First-principles data

Crystal; System; Theory; Remark; Result
charge-compensated Pb-doped HfO2, space group Pbcn (No. 60), 6.25% cation-site doping, 3.12% of O sites vacant; zero stress, one Hf30Pb2O62 special quasirandom structure (SQS); r²SCAN+rVV10; -; V per cation 36.33 Å3
wurtzite GaN co-doped with Ca (25% of cation sites) and Hf (25% of cation sites); zero stress, one Ga24Ca12Hf12N48 special quasirandom structure (SQS); r²SCAN+rVV10; -; "V per cation 27.23 Å3; c/a 1.531; mean u parameter 0.3942"
wurtzite GaN co-doped with Mg (12.5% of cation sites) and Zr (12.5% of cation sites); zero stress, single Ga36Mg6Zr6N48 SQS, lowest-energy unconstrained switching path found, 48 f.u. reversed; r²SCAN+rVV10; -; "volume per cation at the transition state 24.38 Å3; axial ratio c/a at the transition state 1.601; calculated energy gap (at the transition state) 1.9 eV"
tetragonal (P42/nmc) phase of HfO2 doped with Y on 6.25% of cation sites, with 1.56% of the O sites vacant for charge compensation; epitaxially strained to the (001) plane of the polar phase at -3% biaxial strain, in its own lowest-energy orientation, single Hf30Y2O63 SQS; r²SCAN+rVV10; -; "V per cation 32.33 Å3; in-plane film stress, averaged over the two in-plane directions (tensile > 0) -9.9 GPa"
polar orthorhombic (Pca21) ZrO2 with Ba on 3.12% of the cation sites and compensating vacancies on 1.56% of the O sites; (001) film at -3% biaxial strain, one quasi-random Zr31BaO63 cell; r²SCAN+rVV10; -; "V per cation 32.87 Å3; average anion off-centring along the polar direction, relative to the fluorite sites 0.322 Å; in-plane film stress, averaged over the two in-plane directions (tensile > 0) -13.9 GPa"
Pca2_1 ZrO2:Y with 6.25% Y on the cation sublattice and 1.56% compensating plus 1.56% uncompensated V_O on the O sublattice; zero stress, one Zr30Y2O62 special quasirandom structure (SQS); r²SCAN+rVV10; -; "V per cation 34.16 Å3; average anion off-centring along the polar direction, relative to the fluorite sites 0.270 Å"
layered hexagonal AlN alloyed with Zn and Mo (12.5% and 4.17% of the cation sublattice, respectively), flat layers imposed; zero stress, one Al40Zn6Mo2N48 special quasirandom structure (SQS); r²SCAN+rVV10; -; "V per cation 20.15 Å3; c/a 1.285"
vacancy-compensated Fe-doped Pca2₁ HfO2, Fe on 12.5% of cation sites and vacancies on 3.12% of O sites; zero stress, single Hf28Fe4O62 SQS, lowest-energy unconstrained switching path found, 32 f.u. reversed; r²SCAN+rVV10; the saddle is unconfirmed; "volume per cation at the transition state 33.12 Å3; calculated energy gap (at the transition state) 1.9 eV"
Pca2_1 Hf0.5Zr0.5O2:Ca with 3.12% Ca on the cation sublattice and 1.56% compensating plus 1.56% uncompensated V_O on the O sublattice; cell relaxed to zero stress, single Zr16Hf15CaO62 SQS, all units switched together through Pbcm, oxygen penetrating the cation planes; r²SCAN+rVV10; -; "volume per cation at the transition state 32.78 Å3; calculated energy gap (at the transition state) 1.4 eV"
polar orthorhombic (Pca21) HfO2 with Gd on 6.25% of the cation sites, Ti on 3.12% of the cation sites and compensating vacancies on 1.56% of the O sites; stress-free, one quasi-random Hf29Gd2TiO63 cell, uniform polarization reversal with the polar and spacer layers swapping roles; r²SCAN+rVV10; "another path to the same state is lower; 4f levels left out"; "volume per cation at the transition state 35.56 Å3; calculated energy gap (at the transition state) 3.6 eV"
h-BN-like Al0.67Sc0.33N with 8.33% La substitution on the cation sublattice, layers constrained to be planar; ε_xx = ε_yy = +3% referred to the wurtzite phase's (0001) plane, one SQS realization, Al28Sc16La4N48; r²SCAN+rVV10; -; "V per cation 23.11 Å3; c/a 1.323; in-plane film stress, averaged over the two in-plane directions (tensile > 0) -8.4 GPa"
wurtzite AlN with Sc on 8.33% of the cation sites; (0001) film at 0% biaxial strain, one quasi-random Al44Sc4N48 cell; r²SCAN+rVV10; -; "V per cation 21.31 Å3; c/a 1.587; mean u parameter 0.3842; in-plane film stress, averaged over the two in-plane directions (tensile > 0) 0.0 GPa"